## an adatom of Sn on free-standing monolayer SnS (puckered)
r²SCAN+rVV10 results
remark: an unsure charge correction; such values missed their lab check
transition level above valence band (-1/-2): 1.75 eV
transition level below conduction band (-1/-2): 0.12 eV
transition level relative to the vacuum level (-1/-2): -3.21 eV

## bare CoSi2(111) slab whose topmost trilayer is Si–Co–Si, surface Co atom (bonded to 7 Si, and to Si of the adsorbate; 0.5 Å below the adsorbate-free surface's top heavy atom) beside reacted SiH4 (split into SiH3 (on Co) and H (on Co and Si)), at a coverage of 0.91/nm²
r²SCAN on r²SCAN+rVV10 geometries results
remark: other products may be lower
Bader charge of Co (ground state): -1.15 e
Bader charge of Co (with the core hole, counting its charge): -0.84 e

## InGaZnO4 (R3m) with W on 11.1% of the Zn sites (1.4×10²¹ cm⁻³), crystal with Ga and Zn in separate layers, periodic array of neutral dopants, at the undoped r2SCAN lattice, site symmetry m, no spin-orbit coupling
r²SCAN results
remark: not checked against measurements
mean energy of the minority-spin W d level in the conduction band (above the valence band edge): 4.84 eV
bottom of the minority-spin W d level in the conduction band (above the valence band edge): 4.34 eV
top of the minority-spin W d level in the conduction band (above the valence band edge): 5.31 eV
filling of the minority-spin W d level in the conduction band: 0.0 %
share on W of the minority-spin W d level in the conduction band: 58 %

## Mo deposition via MoF6(g) + 3/4 Si2H6(g) → Mo(s) + 3/2 SiF4(g) + 9/4 H2(g)
CCSD(T) with measured sublimation enthalpies results
reaction enthalpy at 298 K: -9.41 eV